amorphous Al2O3 film with Mo(110) top and bottom electrodes and 6.2 × 10¹⁴ cm⁻² of extra oxygen, O atom (bonded to 2 Al at 1.70 to 1.85 Å and 1 Mg at 1.98 Å; bonded to the added Mg; 3.3 Å into the amorphous Al2O3 from the electrode's outer plane) at Mg on Al's site (2.5 Å into the amorphous Al2O3 from the electrode's outer plane) in a stack
functional: PBEsol ΔSCF on r²SCAN geometries
remark: atoms' shifts narrowly missed their lab check; one small model of the interface; the stack has a lower, rebuilt form; the shift's zero is unsure by a few tenths of an eV
core-level O 1s binding-energy shift (relative to the mean line 3 to 5.5 Å from the metal in the amorphous Al2O3 without the defect): -1.33 eV
initial-state part of the O 1s shift (relative to the mean line 3 to 5.5 Å from the metal in the amorphous Al2O3 without the defect): -1.28 eV
final-state (screening) part of the O 1s shift (relative to the mean line 3 to 5.5 Å from the metal in the amorphous Al2O3 without the defect): -0.05 eV